Computed values

Crystal  System  Functional  Remark  Result
Si(111) with each topmost Si atom capped by a single H  band of the bend of SiH bonded to three Si (8 modes per cell) at the reacting site after the step Si-H* + Hf(NEtMe)4 → Si-Hf(NEtMe)3* + HNEtMe, slab model with a cell area of 1.2 nm²  PBEsol  not checked against measurements; the product may have lower forms; rough, from few k-points  in-plane IR intensity per cell (x + y) 2500 km/mol
low-cristobalite SiO₂(101) (single-silanol coverage: 4.9 nm⁻²)  band of the bend of OH bonded to Si (the higher in wavenumber of 2 such; one mode per cell) at the reacting site before the step O-SiH2I* + H2O → O-SiH2(OH)* + HI (earlier: SiH2I2 binds at O-H and loses I as HI), slab model with a cell area of 1.6 nm²  PBEsol  not checked against measurements  infrared intensity I⊥ (per cell, field perpendicular to the surface plane) 50 km/mol